r2SCAN meta-GGA gives the C_O-Sr_Hf associate in m-hafnium dioxide (ground-state structure at each charge state q) (remark: the pair may not be bound; the supercell may bias an open shell's anisotropy; not checked against measurements) an algebraically smallest eigenvalue of Pij, the elastic dipole tensor, in the -3 charge state with EF at the valence-band edge (positive if the crystal expands) of 20.9 eV, a median eigenvalue of Pij for q = -3 and EF = Ev (positive = lattice expansion) of 28.5 eV and a highest elastic dipole principal value for the defect with charge -3, Fermi level at the top of the valence band (expansion positive) of 37.9 eV.
r2SCAN + harmonic transition-state theory gives a trivalent silicon defect bonded to three carbon atoms near the interface of SiO2 on the polar faces of 4H-SiC (0.8 Å into the 4H-SiC from interface 1, the Si face, (0001), of 4H-SiC against SiO2, total charge 0, reaction: Si-H → bare Si + H on a nearby anion) (remark: one path at one site in one model; only H's modes are counted, with one too many at the saddle; no tunnelling; the same calculation in HSE06 missed its lab check) a kH/kD for the forward reaction at 125 °C of 1.7 and a kH/kD for the forward reaction at 400 °C of 1.3.